Simulation summary

Q: What does rev-vdW-DF2 give for the surface reaction CHCHCHCO_ads → CHCHCHC_ads + O_ads on single-crystal Cu(111) (remark: this method missed its lab check)?
A: The barrier height from the adsorbed reactant to the transition state is 1.52 eV.

Task: estimate the r2SCAN-D4//ωB97X-D3(BJ) result for the gas-phase dissociation Bi(OMe)2 → Bi(OMe) + OCH3 (remark: not checked against measurements).
Answer: D_0 2.07 eV

Task: estimate the ωB97M-V//ωB97X-D3(BJ) result for the gas-phase protolysis Ru(CH3)Cp(CO)2 + HCl → RuCpCl(CO)2 + CH4.
Answer: Eckart tunnelling factor κ at 100 °C for the highest TS 2.4, Eckart tunnelling factor κ at 200 °C for the highest TS 1.7, Eckart tunnelling factor κ at 300 °C for the highest TS 1.4 and Eckart tunnelling factor κ at 400 °C for the highest TS 1.3

Q: What does B2GP-PLYP-D3(BJ)//ωB97X-D3(BJ) give for gaseous MoCpMe(CO) (name: carbonyl(cyclopentadienyl)(methyl)molybdenum) (remark: not checked against measurements)?
A: The VDE (anion) is 1.73 eV.

Q: What does DFT-r2SCAN give for an O atom (bonded to 3 In and 1 Zn; 2.72 Å from the defect) at interstitial H (charge +1; as a hydroxyl; nearest metals In at 2.7 Å, Ga at 2.7 Å, In at 2.7 Å, In at 2.8 Å and In at 2.9 Å) in amorphous 4:1:1 indium-gallium-zinc oxide (remark: not checked against measurements; a learned potential made the glass; without the cell's charged background, about 0.2 eV higher per unit of positive charge; with the core hole its sign may differ)?
A: The initial-state O 1s core-level binding energy shift relative to the O average in the defect-free film is 0.20 eV and the defect-induced initial-state shift in the O 1s binding energy of the same atom is 0.08 eV.

Q: What does DFT-HSE06 give for interstitial N in 4H-SiC in P63mc (net spin 0 μB at charge +1 and 1 μB at charge 0) (remark: such barriers missed their lab check, and real ones can be far lower)?
A: The height of the crossing point above the initial-state minimum in the configuration coordinate diagram, electron capture at q = +1 is 1.48 eV, the Eb (Marcus), electron capture, q = +1 is 1.56 eV, the classical barrier to hole trapping by the defect in charge state 0, from configuration-coordinate curves is 0.19 eV and the Marcus barrier for hole capture in charge state 0 is 0.13 eV.

Task: estimate the transition-state theory on HSE06-D3(BJ)//r2SCAN+rVV10 result for HfCl4 adsorbed on a full inhibitor layer of 1,2,4-triazole (bound by triazole + OH* → C2H2N3* + H2O; 3.4 per nm²) on amorphous SiO2 with 4.1 OH per nm² (1.45 nm² cell, gas at 10 Pa) (remark: not checked against measurements; one patch of a glass that a learned potential made; the slab has a lower form; with estimated vibrations).
Answer: log10 of the equilibrium site occupancy (fraction of sites) by the intact molecule at 250 °C, neglecting reactions 0.0

Q: What does RPA@PBEsol//r2SCAN+rVV10 give for CO at the θ-TaN(0001) surface, fully NH-terminated on the next N sites (undissociated, 1.12 molecules/nm²) (remark: not checked against measurements; an idealized termination; a bond of the surface opens)?
A: The binding energy to the surface (negative if bound) is -0.27 eV.